compound; symmetry; case; method; remark; result
a-TiO2 with an OH site density of 4.1 sites/nm²; -; "reaction MoCl5 → MoCl4* + Cl* at a full inhibitor layer of (dimethylamino)trimethylsilane (bound by SiMe3(NMe2) + H* → SiC3H9* + C2H7N; 3.4 per nm²), 1.46 nm² cell"; optB88-vdW//r2SCAN+rVV10; "not checked against measurements; one patch of a glass that a learned potential made"; ΔE_rxn (separated reactants → adsorbed products) -0.72 eV
eta2-CuAl; C2/m; -; RPBE//rev-vdW-DF2; not checked against measurements; "Gibbs formation energy at 200 °C, harmonic phonons -0.204 eV/atom; Gibbs formation energy at 300 °C, harmonic phonons -0.203 eV/atom; Gibbs formation energy at 400 °C, harmonic phonons -0.201 eV/atom"
Si(OEt)4 adsorbed on amorphous HfO2 with 6.7 OH per nm²; -; coverage 0.84 per nm², intact; HSE06-D3//r2SCAN+rVV10; "not checked against measurements; one small patch, and a learned potential made the glass; a bond of the surface opens"; adsorption energy, defined as E(adsorbate/surface) − E(surface) − E(free adsorbate) -1.87 eV
clean Si(001)-(2×1); -; reaction Si3H8(g) → SiH(SiH3)2* + H* (dissociative adsorption) at the two atoms of one dimer (bare Ge and bare Ge), 2.36 nm² cell; transition-state theory on rev-vdW-DF2//r2SCAN+rVV10; r2SCAN+rVV10 missed its lab check on barriers; "log10(rate/s⁻¹) per free site from the gas at 1 Torr, 400 °C 1.1; log10(rate/s⁻¹) per free site from the gas at 1 Torr, 600 °C 0.9; log10(rate/s⁻¹) per free site from the gas at 1 Torr, 800 °C 0.8; log10(rate/s⁻¹) per free site from the gas at 1 Torr, 1000 °C 0.8; common logarithm of the rate constant in s⁻¹ for the adsorbed reactant to cross the barrier at 400 °C 7.7; common logarithm of the rate constant in s⁻¹ for the adsorbed reactant to cross the barrier at 600 °C 8.5"
bare W(110) versus amorphous SiO2 with 4.1 OH per nm²; -; initial uptake of HfI4 with no inhibitor, precursor at 10 Pa; transition-state theory on r2SCAN+rVV10 (no better than guessing on published processes); "this method missed its lab check on sticking probabilities; first steps on ideal surfaces, not a film's selectivity; one patch of a glass that a learned potential made; the reference surface relaxed to a lower form; the slab has a lower form; this approach missed its lab check on selectivity; uptake on W(110) may be too high"; "decadic logarithm of the uptake rate ratio r(W(110))/r(SiO2) at 150 °C 0.0; decadic logarithm of the uptake rate ratio r(W(110))/r(SiO2) at 250 °C 0.0; decadic logarithm of the uptake rate ratio r(W(110))/r(SiO2) at 350 °C 0.0"
gas-phase reaction e + MnBr(CO)3 → Mn(CO)3 + Br⁺ + 2e; -; -; ωB97M-V//ωB97X-D3(BJ); not checked against measurements; thermodynamic threshold (T = 0 K) 15.25 eV
silicon vacancy close to the Si(001)/Si4O5N2 interface; -; 3.3 Å into the Si from interface 2, at a site bonded to 4 Si; hybrid DFT (HSE06); one site in one model; "total spin moment in charge state 0 0.00 Bohr magnetons; shortest Si-Si distance across the vacancy in charge state 0 2.53 Å"
the gas-phase reaction Al(MeCp)(CH3)2 → AlH(CH3)2 + cyclo[C(CH2)CHCHCHCH]; -; -; PBE0-D3(BJ); a bond opens before this saddle, over an unknown barrier; "transition-state imaginary frequency, given as a positive number 423 cm-1; d_TS(C-H), breaking bond 1.902 Å; d_TS(Al-C), breaking bond 2.348 Å; d(Al–H) at the transition state for the incipient bond 1.655 Å"
SiH4 on bare TiN(111) (Ti termination); -; coverage 1.08 per nm², reacted: split into SiH2 (on Ti) and 2 × H (on Ti), 2 Si-H bonds opened; r2SCAN+rVV10; "the slab's magnetism is unchecked; the slab's magnetism is probably much exaggerated"; "shortest bond from adsorbate Si to surface Ti 2.45 Å; shortest bond from adsorbate H to surface Ti 1.86 Å"
reaction MoOCl4(g) + Si2H6(g) → Mo(s) + 2 SiCl2(g) + 3 H2(g) + 1/2 O2(g); -; -; RPBE//rev-vdW-DF2; this method missed its lab check, putting depositions too far uphill; "reaction energy without zero-point or thermal corrections 2.76 eV; thermodynamic driving force as ΔG of reaction at 200 °C, each gas at 1 bar 0.36 eV; thermodynamic driving force as ΔG of reaction at 300 °C, each gas at 1 bar -0.09 eV; thermodynamic driving force as ΔG of reaction at 400 °C, each gas at 1 bar -0.54 eV"
amorphous Ga-Zn-O with Ga:Zn = 1:5; -; O atom (bonded to 1 Ga and 3 Zn at 1.87 to 2.08 Å), defect-free, quenched sample 1; r2SCAN with semicore states; "such values missed their lab check; a learned potential made the glass"; NQCC C_Q for ¹⁷O -3.06 MHz
gas-phase dissociative electron attachment e⁻ + SiMe2(NC4H8) → SiMe(NC4H8) + CH3⁻; -; ligand: pyrrolidino; r2SCAN-D4//ωB97X-D3(BJ); not checked against measurements; thermodynamic threshold (T = 0 K) 2.23 eV